Simulation summary

Crystal	System	Functional	Remark	Shortest distance from the molecule's O to the surface's Ir [angstrom]	Shortest distance from the molecule's Cl to the surface's Ir [angstrom]	Shortest distance from the molecule's Mo to the surface's Ir [angstrom]	Δz of the precursor's Mo from the undisturbed layer's top heavy atom, positive above it [angstrom]	net Bader charge on the adsorbed molecule [e]
pristine Ir(111)	MoO2Cl2 adsorbed on a full inhibitor layer of aniline (bound by aniline → aniline*; 1.3 per nm²), less one molecule per cell,, surface cell area 1.59 nm²	r²SCAN+rVV10	a better pose may have been missed	2.06	2.40	2.45	0.1	-0.62